Calculated properties

With DFT (r2SCAN), we obtain for AgSc3S4Cl2 in P1 a formation enthalpy of -1.94 eV per atom.
With DFT (r2SCAN), we obtain for a neutral missing nitrogen atom (v(N)) in Mn3N in P6_322 (N-rich growth conditions) a ΔE_f of 1.25 eV.
With r²SCAN+rVV10, we obtain for Cd2Be3Se4S in P1 a ρ of 4.90 g/cm³, an E_hull (compound itself excluded from the hull) of 52 meV/atom and an energy of cohesion of 3.68 eV per atom.
With r²SCANh, we obtain for Sr15SnW8O40 in P1 a formation enthalpy of -2.87 eV per atom.
Calculations on ZnMnF6 in R-3 with hybrid DFT (HSE06) yield a theoretical E_gap of 4.90 eV.
Calculations on RhAs in Pnma with DFT-LDA yield a net magnetic moment μ of 0.00 μB/atom.
With r²SCAN+rVV10, we obtain for GdInGe30Te24Se8 in Cm (remark: the magnetic order is undecided) a net magnetic moment μ of 0.11 μB/atom.
Calculations on Ta3WCo8BeGa3 in Pm-3m with DFT (r2SCAN) yield a shear modulus of 107 GPa and a Young modulus of 276 GPa.